First-principles data

r²SCAN predicts that Sc8As3PS4 (R-3m) has an interband ε2 (3 eV) of 7.5 and an interband ε2 (5 eV) of 7.6.
r2SCAN shifted to the HSE06 gap gives Na5SiP3 (P2_1/c, No. 14) a refractive index at 589 nm (along b) of 2.83, a refractive index at 589 nm (at 5° from c) of 2.86 and a refractive index at 589 nm (nearly perpendicular to the bc plane) of 3.02.
r²SCAN gives NaAgRuCl6 (P-31c, No. 163) an electron mass (in the ab plane) of 1.5 m_e and an electron mass (along c) of 43 m_e.
r²SCAN predicts that Sc6MgHf2 (P-6m2, No. 187) has a nearest neighbours (Sc–Sc) of 3.07 Å, a nearest neighbours (Sc–Hf) of 3.11 Å and a nearest neighbours (Mg–Mg) of 3.25 Å.